Computed values

crystal  space group  system  functional  distance from Mg to each of its 2nd to 4th closest In neighbours [Å]  Mg–In stretching force constant for the 2nd to 4th nearest In atoms [eV/Å²]
bixbyite In2O3  Ia-3  interstitial Mg, charge +2  HSE06 hybrid DFT  2.66  5.8